Calculated properties

r2SCAN run on Ca8IrSn2 (#12) finished: free-carrier plasma frequency = 1.74 eV, rms band velocity at the Fermi level = 2.67 ×10⁵ m/s, electrical resistivity times electron MFP = 50.3 ×10⁻¹⁶ Ω m², minimum plasma frequency = 1.18 eV, maximum plasma frequency = 2.18 eV, ρλ product along the best axis = 37.8 ×10⁻¹⁶ Ω m²
r2SCAN run on HfVRh4Zn2 (#123) finished: free-carrier plasma frequency = 2.51 eV, rms band velocity at the Fermi level = 2.95 ×10⁵ m/s, electrical resistivity times electron MFP = 26.2 ×10⁻¹⁶ Ω m², minimum plasma frequency = 2.38 eV, maximum plasma frequency = 2.76 eV, ρλ product along the best axis = 23.0 ×10⁻¹⁶ Ω m²